First-principles data

Formula; Symmetry; Theory; Remark; E_form [eV per atom]
orthorhombic Hf₃PN; Cmcm; SevenNet-l3i5 (machine-learned potential); -; -1.44
Cu3Ag6In2; C2/m; r2SCAN; -; 0.05
orthorhombic Al₆PtCo₅; Cmmm; r2SCAN; -; -0.65
orthorhombic Mo₆Cr₅Nb; Immm; HSE06; doubtful: it includes the strain energy of another functional's geometry; 0.48
C12H18Cd2Cl4N6Se2; P-1; LDA; doubtful: it includes the strain energy of another functional's geometry; -0.30
rhombohedral Zn₂Ta₂C; R3̄m; BEEF-vdW; -; -0.23
PtPd3Ni2Si3; Amm2; revTPSS; doubtful: it includes the strain energy of another functional's geometry; -0.72
tetragonal NiIrCo₂; P4/mmm; MACE-MPA-0 (machine-learned potential); -; 0.05
rhombohedral chromium aluminum carbide (Cr₂AlC); R3m; LDA; doubtful: it includes the strain energy of another functional's geometry; -0.18
orthorhombic PdPt₂LaCa₂Ge₃; Amm2; r2SCAN; -; -0.88
cubic Ni₆Hf₂B; Fm3̄m; r2SCAN; -; -0.43
orthorhombic silver aluminum selenide (AgAlSe₂); Amm2; PBEsol; -; -0.44
rhombohedral Zr₄C₂NO; R3̄m; MS2; doubtful: it includes the strain energy of another functional's geometry; -1.68
triclinic RuZr₆C; P1̄; HSE06; -; -0.40
tetragonal Ga₂WTi₂; P4/mbm; PBEsol; -; -0.32
tetragonal Li₂InNaRb₄Te₄; I4̄2m; WC; -; -0.95
tetragonal GaZn₂AgSe₄; I4̄2m; r2SCAN; -; -0.68
triclinic Sb₃P₅O₁₄; P1̄; r2SCAN; doubtful: it includes the strain energy of another functional's geometry; -1.56
cubic ZnCoIrTa; F4̄3m; HSE06; doubtful: it includes the strain energy of another functional's geometry; -0.56
tetragonal BeHg₂Te₃; I4/mmm; PBEsol; -; 0.06
tetragonal Fe₄RuTi₅; P4/mmm; SevenNet-0 (machine-learned potential); -; -0.52
hexagonal SnPbLi₂O₄; P6̄m2; LDA; doubtful: it includes the strain energy of another functional's geometry; -1.66
tetragonal BiAu₂Pt₂Ba₂AsP₂; P4mm; SOGGA11; -; -0.75
tetragonal Be₄HgS₅; I4̄; SevenNet-0 (machine-learned potential); -; -0.83